DFT results

Sr3BiN (P6_3/mmc) was studied in r²SCAN+rVV10, where its rms vibrational amplitude of strontium along a single axis at T = 0 K equals 0.045 Å, its rms vibrational amplitude of bismuth along a single axis at T = 0 K equals 0.039 Å and its rms vibrational amplitude of nitrogen along a single axis at T = 0 K equals 0.061 Å.
Within r²SCAN and r²SCAN+rVV10, HgCd2Te2Se (Cmc2_1) is found to have a static relative permittivity of 13.